Simulation summary

Formula & Space group & System & Theory & Remark & Result \\
\hline
ZrO$_{2}$ in the tetragonal P42/nmc structure with Y replacing 6.25% of the cations, charge-balanced by vacancies on 1.56% of the O sites & - & clamped to the polar phase's (111) plane at +2% biaxial strain, in its own lowest orientation, one quasi-random Zr30Y2O63 cell & LDA & the same calculation in r2SCAN+rVV10 missed its lab check; the tetragonal cell is distorted, and is tetragonal only on average & energy above the polar Pca2_1 film -19.3 meV per formula unit \\
NbCl$_{4}$(NCO)⁺ → NbCl$_{4}$⁺ + NCO (gas phase) & - & - & ωB97M-V//ωB97X-D3(BJ) & not checked against measurements & D(0 K) 0.85 eV \\
Al(CH$_{3}$)$_{2}$F(ads) → Al(CH$_{3}$)$_{2}$(ads) + F(ads) on the Mo(111) surface & - & - & RPBE//rev-vdW-DF2 & - & activation energy from the adsorbed reactant 0.65 eV; E$_{a}$,app (from the gas-phase reactant) -1.33 eV \\
NH$_{2}$/NH$_{3}$-terminated AlN(0001) (3:1 ratio, all topmost Al sites occupied) & - & etch step *Al + *NH2 + HI(g) → *Al-I + NH3(g) (HI turning NH2 into NH3), 1.00 nm² cell & RPBE//r²SCAN+rVV10 & not checked against measurements; a higher saddle may lie on the way; the polar slab has an unscreened field; the saddle covers only a later part of the step; the saddle may be that of another motion & ΔE‡ relative to the initial state of the path 0.32 eV; transition-state energy minus the sum of the isolated reactant energies 0.01 eV \\
a-InGaZnO$_{4}$ at a low density of 4.75 g/cm³ & - & O atom (bonded to 1 Ga and 2 Zn; 3.33 Å from the defect) at interstitial H (charge +1; as a hydroxyl; nearest metals Ga at 2.4 Å, Zn at 2.5 Å, Zn at 2.7 Å, Zn at 2.7 Å and Zn at 3.2 Å) & HSE06 on r²SCAN geometries & such values missed their lab check; a learned potential made the glass & ¹⁷O C_Q 5.73 MHz \\
Si3N4 & P63/m & β-Si3N4-type structure, in hydrostatic tension & RPBE & not checked against measurements & ideal strength under isotropic triaxial tension (first maximum of the Cauchy stress) 37.8 GPa; mean linear strain ε$_{eng}$ at σ$_{peak}$ 12.5 % \\
AlTi4N3 & P63/mmc & r2SCAN structure & LAK & - & Sharvin conductance per unit area through the (0001) plane 0.143 ×10¹⁵ S/m²; Sharvin conductance per unit area through the (10$\bar{1}$0) plane 0.144 ×10¹⁵ S/m²; Sharvin conductance per unit area through the (11$\bar{2}$0) plane 0.144 ×10¹⁵ S/m²; Sharvin conductance per unit area through the (10$\bar{1}$1) plane 0.144 ×10¹⁵ S/m² \\
gas-phase dissociative ionization e⁻ + C5Me5 → C10H14 (SMILES C=C1C(C)=C(C)C(C)=C1C) + H⁺ + 2 e⁻ & - & parent molecule: pentamethylcyclopentadienyl radical & CCSD(T)//ωB97X-D3(BJ) & not checked against measurements & 0 K thermochemical limit for the reaction 15.67 eV \\
the gas-phase reaction Si(CH3)3(NHSi(CH3)3) + B(OH)(OSiH3)2 → Si(CH3)3(OB(OSiH3)2) + Si(CH3)3(NH2) & - & second reactant: a molecular model of boron's hydroxyl; surface modeled: silica & transition-state theory with Eckart tunneling on PW6B95-D3(BJ)//ωB97X-D3(BJ) & not checked against measurements & log10 k at 100 °C (high-pressure limit, k in cm³ molecule⁻¹ s⁻¹) -27.3; log10 k at 200 °C (high-pressure limit, k in cm³ molecule⁻¹ s⁻¹) -25.1; log10 k at 300 °C (high-pressure limit, k in cm³ molecule⁻¹ s⁻¹) -23.7; log10 k at 400 °C (high-pressure limit, k in cm³ molecule⁻¹ s⁻¹) -22.7 \\
a-In-Zn-O (cation ratio In:Zn = 1:3) & - & O atom (bonded to 1 In and 3 Zn; 2.31 Å from the defect) at interstitial H (charge +1; as a hydroxyl; nearest metals Zn at 2.4 Å, Zn at 2.4 Å, Zn at 2.5 Å, Zn at 2.9 Å and Zn at 2.9 Å) & HSE06 on r²SCAN geometries & such values missed their lab check; a learned potential made the glass & ¹⁷O C_Q 2.76 MHz \\
a-In-Zn-O (cation ratio In:Zn = 2:1) & - & In atom (neighbours O at 2.02, 2.05, 2.09 and 2.13 Å; nearest metal In at 3.22 Å; 2.42 Å from the defect) at an O vacancy (charge +2; the missing O was bonded to 3 In; nearest metals In at 2.2 Å, In at 2.4 Å, In at 2.6 Å, In at 3.2 Å and Zn at 3.3 Å) & LAK ΔSCF on r²SCAN geometries & not checked against measurements; a learned potential made the glass; without the cell's charged background, about 0.2 eV higher per unit of positive charge & indium 3d core-level binding energy minus its mean value in the film without defects 0.39 eV \\
amorphous form of Ga$_{2}$O$_{3}$ & - & O atom (bonded to 3 Ga; 1.80 Å from the defect) at an O vacancy holding two H (charge +2; as one H on metal and a hydroxyl; the missing O was bonded to 3 Ga; nearest metals Ga at 1.8 Å, Ga at 1.8 Å, Ga at 2.6 Å, Ga at 3.1 Å and Ga at 3.5 Å) & LAK on r²SCAN geometries & such values missed their lab check; a learned potential made the glass; the sign means little, as η is near 1 & ¹⁷O C_Q 3.73 MHz \\
gas-phase dissociative electron attachment e⁻ + Mo(iPrCp)H → Mo(iPrCp) + H⁻ & - & - & r²SCAN-D4//ωB97X-D3(BJ) & not checked against measurements; a ground state's spin is unsure & 0 K thermochemical limit for the reaction 2.36 eV \\
a-In-Ga-O (cation ratio In:Ga = 1:5) & - & O atom (of a hydroxyl; neighbours Ga at 1.83 Å (which has 4 O), Ga at 2.07 Å (5 O); H at 0.983 Å; 0.98 Å from the defect) at interstitial H (charge +1; as a hydroxyl; nearest metals Ga at 2.3 Å, Ga at 2.6 Å, Ga at 2.6 Å, Ga at 2.7 Å and Ga at 2.9 Å) & LAK ΔSCF on r²SCAN geometries & a learned potential made the glass; without the cell's charged background, about 0.2 eV higher per unit of positive charge & oxygen 1s core-level binding energy minus its mean value in the film without defects 1.19 eV \\
α-cristobalite SiO$_{2}$ (101) with silanol number α$_{OH}$ = 4.9 nm⁻² (single silanols) & - & Mo atom (in C10H24MoN3; bonded to 3 N, and to O of the surface) of the adsorbed product of the step O-H* + Mo(NtBu)2(NMe2)2 → O-Mo(NtBu)2(NMe2)* + HNMe2, coverage 0.61 per nm² & r²SCAN on r²SCAN+rVV10 geometries & the product may have lower forms & ground-state Bader charge of Mo 2.30 e; Bader charge of Mo with the core hole (hole charge included) 1.97 e; Bader electrons gained by the adsorbate upon core-hole creation (overestimates the charge transfer) 0.21 \\
gas-phase dissociative electron attachment e⁻ + ZnMe(CH2tBu) → ZnMe + CH2tBu⁻ & - & - & PBE0-D3(BJ)//ωB97X-D3(BJ) & not checked against measurements & 0 K thermochemical limit for the reaction 2.92 eV \\
thermal ALD of Ru on Ru(0001) from Ru(N,N'-dimethylacetamidinate)2(CO)$_{2}$, followed by HCHO & - & doses: 10 Pa for 2 s then 100 Pa for 10 s, with 5 s purges, Me-amd: N,N'-dimethylacetamidinate & a mean-field microkinetic model on r²SCAN+rVV10//rev-vdW-DF2 (worse than guessing on published processes) & this model missed its lab check; the model has no sink for the precursor's carbon, so any that stays limits growth; self-limited growth, with solid C favoured & net Ru growth per cycle at 300 °C 2.5 atoms/nm²; net Ru growth per cycle at 400 °C 2.4 atoms/nm² \\
2H-MoSe$_{2}$ & P6$_{3}$/mmc, no. 194 & Y atom occupying a Mo lattice site (Y$_{\mathrm{Mo}}$) & HSE06 & a charge may not be stable; not checked against measurements & lowest stable charge state -3 e \\
adsorbed Cl atom on Si-terminated tetragonal MoSi$_{2}$(112) in the presence of preadsorbed Mo (19.4 atoms nm⁻²) & - & 1.24 nm² cell & optB88-vdW//rev-vdW-DF2 & the same calculation in rev-vdW-DF2 missed its lab check on clean surfaces; the surface itself rearranges; the layer rearranges into a lower form than its reference & adsorption energy ΔE$_{ads}$ (exothermic negative) -4.97 eV; ΔE$_{ads}$ relative to the clean surface (positive = weaker adsorption) -1.20 eV \\
diamond cubic Si & Fd-3m & Rh on Si's site, charge +1 & PBEsol (partly with r²SCAN force constants) + T-matrix & not checked against measurements; from a small supercell, whose images affect the defect strongly & phonon frequency at the scattering resonance 2.3 THz \\
unsupported 5-cation-layer Hf$_{0.5}$Zr$_{0.5}$O$_{2}$ (101) slab cleaved from the tetragonal P42/nmc phase & - & indexed on a 3.6 × 3.6 × 5.2 Å cell, Hf and Zr in alternate planes, with 2 × (O replaced by NH) on each face per 45 Å² cell & one-shot HSE06 on r²SCAN+rVV10 orbitals and geometries & this method missed its lab check; sensitive to the arrangement of H; the k-mesh can miss a band edge & IP (bulk VBM, higher-vacuum-level side) 7.41 eV; ionisation energy from the bulk band edge (face with the lower vacuum level) 7.37 eV \\
scandium-doped Hf$_{0.5}$Zr$_{0.5}$O$_{2}$, monoclinic P21/c polymorph, 6.25% cation-site substitution, 1.56% of O sites vacant as compensation & - & clamped to the polar phase's (001) plane at +2% biaxial strain, in its own lowest orientation, one quasi-random Hf15Zr15Sc2O63 cell & HSE06 on r²SCAN+rVV10 geometries & not checked against measurements & energy above the polar Pca2_1 film -96.6 meV per formula unit \\
[Ce(H2O)8]³⁺(aq) + Cl⁻(aq) ⇌ [CeCl(H2O)7]²⁺(aq) + H2O & - & - & LC-ωPBE-D3(BJ)/SMD//B3LYP-D4 with no outer waters & the same calculation in ωB97M-V/SMD missed its lab check; the method's mean absolute error on like measurements is 8.8 log units & decadic logarithm of the complexation constant at 25 °C 6.0 \\
GaN(0001) with every outermost Ga singly capped (OH:H$_{2}$O = 3:1), after adsorptive uptake of 1.9 HCl nm⁻² & - & 1.05 nm² cell & r²SCAN+rVV10 & a rebuilt layer, which a real surface needn't reach; from a provisional projection; the polar slab has an unscreened field; the starting surface has a lower form & average N-Ga back-bond ICOHP before surface modification (bonds that stay intact, surface N that receives 1 added H) -5.75 eV; final-state average ICOHP of the unbroken back bonds to Ga of surface N atoms having 1 added H neighbours -5.59 eV \\
substitutional Ge at the Si site 3.0 Å below the Co/Si-terminated CoSi(100) surface & - & - & r²SCAN+rVV10 on rescaled rev-vdW-DF2 geometries & the same calculation in rev-vdW-DF2 missed its lab check on pure metals; the slab may have a lower magnetic state; the clean slab may be magnetic & Ge_Si defect formation energy with chemical potentials from solid Ge and solid Si 1.02 eV \\
hydroxylated m-ZrO$_{2}$($\bar{1}$11) with 2.3 terminal OH, 2.3 bridging OH and 2.3 adsorbed H$_{2}$O per nm² & - & band of the scissor of OH2 bonded to Zr (3 modes per cell), 1.3 nm² cell & r²SCAN+rVV10 & such values missed their lab check in r2SCAN+rVV10 & intensity-weighted band centre (harmonic) 1660 cm^-1; harmonic frequency of the deuterated isotopologue (D replacing H) 1209 cm^-1 \\
a layer of atomic O on the Al-terminated Al3Ta(110) surface & - & 4.3 O atoms/nm² & BEEF-vdW on rescaled rev-vdW-DF2 geometries & the same calculation in rev-vdW-DF2 missed its lab check on pure metals & mean adsorption energy per O atom (O taken from gaseous H2O minus H2, negative if exothermic) -1.65 eV \\
the gas-phase oxidative addition Rh(CH2CHCH2)(CO) + SiH4 → RhH(CH2CHCH2)(SiH3)(CO) & - & - & CCSD(T)//ωB97X-D3(BJ) & the same calculation in ωB97M-V missed its lab check on transition metals' reaction enthalpies; the bond is only partly broken in the product & enthalpy change of the reaction at 298 K -135.1 kJ/mol \\
one added water molecule (whole or as two hydroxyls) in amorphous In-Ga oxide (In:Ga = 1:1) & - & at a site beside a void where it rests at charge 0 as two hydroxyls, with O bonded to In at 2.16 Å, In at 2.31 Å, In at 2.50 Å, and O bonded to Ga at 1.95 Å, In at 2.35 Å, In at 2.38 Å, Fermi level at the conduction band minimum, against water vapour & r²SCAN & a learned potential made the glass; not checked against measurements, and a related check on crystals missed; without dispersion; one site in one model & ΔE$_{f}$ (charge 0) -1.03 eV \\
gaseous Ni(N2) & - & name: (dinitrogen)nickel & ωB97M-V//ωB97X-D3(BJ) & - & electronic energy of the triplet state with respect to the singlet state 0.25 eV \\
TiSi & Pnma, no. 62 & random vacancies on the Ti sublattice, 3.1 per 100 lattice sites, or 6% of the Ti sites & PBEsol & - & N(E$_{F}$) 0.48 states/(eV atom) \\
amorphous In2O3 & - & O atom (bonded to 3 In; 3.83 Å from the defect) (the lower in coupling of 2 such) at an O vacancy (charge +2; the missing O was bonded to 3 In; nearest metals In at 2.4 Å, In at 2.6 Å, In at 2.8 Å, In at 3.8 Å and In at 3.9 Å) & LAK on r²SCAN geometries & such values missed their lab check; a learned potential made the glass & ¹⁷O C_Q 2.85 MHz \\